Calculated properties

YSbSe3 [P21/m] by HSE06+D3 => theoretical lowest direct bandgap 1.65 eV, theoretical band gap with SOC 1.18 eV, volumetric mass density 5.57 g cm⁻³, formation energy ΔEcp relative to the most competing phases 55 meV per atom
MgBeTe2 [I-42d, no. 122] by HSE06 => theoretical lowest direct bandgap 2.90 eV
CsAgTe2 [C2/m, no. 12] by HSE06 => theoretical lowest direct bandgap 1.04 eV, theoretical band gap with SOC 0.73 eV
Sc3C4 [P4/mnc, no. 128], As interstitial (As_i) by r2SCAN (remark: with one C atom pushed out of its site) => binding energy of a single interstitial As atom -3.30 eV, partial atomic volume of a single added As atom 28.5 Å^3